Formula; Space group; Case; Method; Remark; Result
formation of TaBr4 and CH3Br from TaBr5 and CH3 via gas-phase abstraction; -; -; ωB97X-D3(BJ); -; "activation entropy at 298 K and 1 bar relative to the separated reactants on the doublet surface -125.4 J/(mol K); zero-point vibrational energy contribution to the enthalpy of activation from separated reactants along the doublet path 10.3 kJ mol⁻¹"
Ni2Si; Pnma; randomly placed interstitial O atoms, 6.2 per 100 lattice sites, atoms at rest, averaged over directions; r2SCAN + Kubo-Greenwood on PBEsol geometries; not checked against measurements; "residual electrical resistivity 128 μΩ-cm; ρ_res/c (c = defect concentration) 20 μΩ cm per % of sites"
amorphous InGaZnO_x (In/Ga/Zn molar ratio 2/1/2); -; In atom (bonded to 6 O at 2.09 to 2.28 Å), undefected host, quenched structure no. 3; HSE06 on r2SCAN geometries; "such values missed their lab check, which had only other elements; a learned potential made the glass"; C_Q (e²qQ/h) of ¹¹⁵In -106 MHz
GaEt3 adsorbed on fluorinated bixbyite In2O3(111), with 10.1 F per nm²; -; adsorbed as the whole molecule, 0.56 per square nanometre; r2SCAN+rVV10; "the gap nearly closes, so it's sensitive to the cell and method; one of several forms of this termination; at best metastable, as a reacted form is lower in r2SCAN+rVV10"; nonlocal correlation contribution to the adsorption energy (dispersion) -0.52 eV
an O vacancy holding one H in amorphous In-Ga-Zn oxide (In:Ga:Zn = 1:3:6); -; charge 0, with H bonded to Ga at 1.69 Å, Zn at 1.76 Å, and 2.62 Å from the nearest O; r2SCAN; a learned potential made the glass; Bader charge of H -0.48 e
the first transition state in the aqueous cleavage of the Si-O bond of Si(CH3)(OH)2-OSi(OH)3 (a cluster model of a low-k organosilicate) by OH⁻; -; "3 further explicit waters, etchant at 1 mol/L, associative path; at this point: Si-O forms and H transfer"; ωB97M-V/SMD//B3LYP-D4; -; "Si-O WBO (bond to leaving group) 0.69; IAO partial charge of the central Si 1.77 e; IAO charge on the leaving O -1.03 e; forming-bond Si–O Wiberg index 0.36"
gaseous Ni(NH2); -; name: amidonickel; r2SCAN-D4//ωB97X-D3(BJ); "not checked against measurements; a ground state's spin is unsure"; "EA (adiabatic) 0.83 eV; vertical detachment energy (VDE) of the anion 0.95 eV"
diamond-cubic germanium; Fd-3m; phosphorus-aluminum pair (PGe–AlGe), at the measured lattice, charge 0, atom: Al with 1 P at 2.41 Å and 3 Ge at 2.45 to 2.46 Å, part of the defect; HSE06 ΔSCF on r2SCAN geometries; "such values missed their lab check, which had only other elements; one k-point can split like atoms by about 0.3 eV"; Al 2p BE shift referenced to the aluminum-on-germanium defect with charge -1 0.69 eV
gaseous ZrF(NMe2)2⁺; -; cation of: bis(dimethylamido)fluorozirconium; ωB97M-V//ωB97X-D3(BJ); -; ground-state spin multiplicity (2S + 1) 1
R3m InGaZnO4 with 11.1% of the Zn atoms replaced by Ca (1.4×10²¹ cm⁻³); -; non-SOC calculation, crystal with distinct Ga and Zn layers, ordered array of charge-neutral dopants, undoped lattice constants from r2SCAN; r2SCAN; not checked against measurements; dopant scattering strength for electrons 1.51 eV from the band edge at scattering vector 0.73 Å⁻¹, as rms matrix element times cell volume 23 eV Å³
gas-phase adduct of NbF5 with H2O2 preceding protonolysis to Nb(OOH)F4 and HF; -; spin singlet; ωB97X-D3(BJ); -; "hydrogen–fluorine distance for the bond that the reaction forms 1.92 angstrom; H-F Mayer bond order (bond formed by the reaction) 0.04"
copper dialuminide; I4/mcm; ruthenium at the aluminum position (RuAl), Δμi ≤ 0 and vacancy E_f ≥ 0 as the only bounds on the rich limits, no limits from other compounds; r2SCAN; not checked against measurements; "dissolution energy of Ru from bulk Ru (Cu-rich) -0.27 eV; dissolution energy of Ru from bulk Ru (Al-rich) -0.03 eV"
anatase cell of 16 TiO2 units in which gallium replaces 1 of the titanium atoms and chlorine replaces 1 of the oxygen atoms; -; most stable configuration found, fully relaxed cell, P1 symmetry, ideal anatase axes with a ≤ b; PBEsol on r2SCAN+rVV10 geometries; not checked against measurements; "average Born effective charge of O along the a axis -3.21 e; mean Born effective charge Z*bb of O -3.08 e; avg. O Born effective charge (BEC, cc component) -2.77 e; average Born effective charge of Cl along the a axis -0.41 e; mean Born effective charge Z*bb of Cl -1.83 e; avg. Cl Born effective charge (BEC, cc component) -1.15 e"
wurtzite zinc oxide; P63mc; tin-sulfur pair (SnZn–SO), charge +2, C3v symmetry, local vibrational mode: the highest of 2 found about its light atoms, mainly a stretch of Sn-S, in a phonon gap; PBEsol at r2SCAN's lattice; "its lab check passed, but had no case like this; further local modes may be missing"; harmonic frequency 331 1/cm
solid Ga(BH4)(Me)2; -; molecular crystal, P212121, Z = 4 (primitive cell); rev-vdW-DF2; this method missed its lab check on differences between like compounds; zero-point energy change on sublimation -4.7 kJ mol⁻¹
bare, unpassivated (10-10) AlN; -; "surface Al atom (bonded to 3 N, and to O of the adsorbate; 0.1 Å above the adsorbate-free surface's top heavy atom) beside intact adsorbed CO2, surface concentration Γ = 1.08 nm⁻²"; PBEsol ΔSCF on r2SCAN+rVV10 geometries; its lab check passed, but had no case like this; Al 2p3/2 core-level shift with respect to the substrate line 0.84 eV
Al(CH3CH(CH2)CH3)Cp adsorbed on Al/Sc-terminated Al3Sc(111); -; -; optB88-vdW//rev-vdW-DF2; the same calculation in rev-vdW-DF2 missed its lab check; formation energy (reference species: Al(s), CH4(g), H2(g)) 6.89 eV
the gas-phase reaction HfH3 → HfH2 + H; -; -; a collision-limit estimate on PBE0-D3(BJ); not checked against measurements; "log₁₀ of the upper-bound high-pressure-limit rate coefficient in s⁻¹ at 200 °C -18.0; log₁₀ of the upper-bound high-pressure-limit rate coefficient in s⁻¹ at 300 °C -12.1; log₁₀ of the upper-bound high-pressure-limit rate coefficient in s⁻¹ at 400 °C -8.0"
substitutional S at a top-layer Si site of the Si-terminated IrSi(011) surface; -; crystal axes b, a, c in order of increasing length; BEEF-vdW on rescaled rev-vdW-DF2 geometries; "the same calculation in rev-vdW-DF2 missed its lab check on pure metals; reference state: a whole plane shifted sideways, so it may depend on the slab's size"; segregation energy E_seg with respect to the same type of site at a depth of 4.5 Å (negative if this site is favoured) -1.68 eV
bare amorphous HfO2 surface; -; MoOCl4 adsorbed, in-plane cell area 1.19 nm², pressure of the gas 10 Pa; transition-state theory on rev-vdW-DF2//r2SCAN+rVV10; "this method missed its lab check on desorption; one patch of a glass that a learned potential made; the adsorbed molecule has a nearly broken bond"; log10 of the equilibrium site occupancy (fraction of sites) by the intact molecule at 250 °C, neglecting reactions 0.0
alpha-quartz silica; -; hydrogen-fluorine pair (H_i–F_O), charge +1, spin 1/2, about C1 symmetry, nucleus: Si with 3 O at 1.57 to 1.59 Å and 1 F at 1.79 Å, 1.98 Å from the atom with the most spin; DD-PBE0 on HSE06 geometries; "this charge is never the stable one; the isotropic part lacks core polarization"; "isotropic ²⁹Si hyperfine parameter A_iso 26.3 MHz; axial component b of the ²⁹Si hyperfine tensor (A∥ = a + 2b) -3.08 MHz"
reaction Pt(MeCp)(CH3)* → Pt(MeCp)* + CH3* on Si-terminated PtSi(011) (axes b < a < c); -; -; harmonic transition-state theory on rev-vdW-DF2; this method missed its lab check on barriers; "base-10 logarithm of the forward reaction rate constant in s⁻¹ at 200 °C 11.1; base-10 logarithm of the forward reaction rate constant in s⁻¹ at 300 °C 11.5; base-10 logarithm of the forward reaction rate constant in s⁻¹ at 400 °C 11.7; log₁₀(k_−1/s⁻¹), reverse step, per site with θ = 1 for each reacting adsorbate, T = 300 °C 0.5"
CH3/Rh(111); -; simulation cell of 1.01 nm² in the surface plane; rev-vdW-DF2; "at best metastable in rev-vdW-DF2; a forced packing, past saturation"; "work function at a coverage of 12.9 per nm² 4.37 eV; q_Bader per adsorbate (average, 12.9 nm⁻²) -0.15 e"
Zr(NEtMe)4 adsorbed on fluorinated α-Al2O3(0001), with 15.3 bridging F per nm²; -; adsorbed as the whole molecule, 0.73 per square nanometre; r2SCAN+rVV10; not checked against measurements; adsorption energy (negative if bound) -0.71 eV